Formula; Space group; System; Functional; Remark; Result
unpassivated Ge(100) reconstructed into asymmetric dimers with p(2×2) periodicity; -; "band of the Hf-N stretch of N bonded to two C and Hf (mixed with the rock of CH3 bonded to N; symmetric N-C stretch of CH3 bonded to N; one mode per cell) at the reacting site after the step Hf(NMe2)4 → Hf(NMe2)3* + NMe2*, 1.3 nm² cell"; GGA-PBEsol; "another conformer than in r2SCAN+rVV10; the product may have lower forms"; vibrational frequency in the harmonic approximation 529 cm⁻¹
Ti₃SiC₂; P6₃/mmc; interstitial Sb (Sbᵢ) diffusion; optB86b-vdW on r²SCAN geometries; "not checked against measurements; a lower path may be missing"; "activation energy for migration within the (001) plane 1.61 eV; highest saddle-point energy along the Sb diffusion path relative to bulk Sb 3.19 eV"